First-principles data

HSE06 hybrid DFT gives Al_Y-Hf_Y in cubic yttria (most stable configuration of each charge state) (remark: the supercell may bias an open shell's anisotropy; unreliable, as a carrier is only weakly bound; not checked against measurements) a lowest (most negative or least positive) strain derivative of the formation energy among defect orientations, (001) biaxial tension, q = 0 of 117 meV/%, an upper bound over defect orientations of the formation energy change per unit tensile biaxial strain in the (001) plane, defect charge 0 of 143 meV/%, a lowest slope of formation energy vs. tensile strain among defect orientations, uniaxial stress along [110], charge 0 of -17 meV/% and a rate of change of the formation energy with uniaxial-stress tensile strain along [110], q = 0, highest value over orientations of 111 meV/%.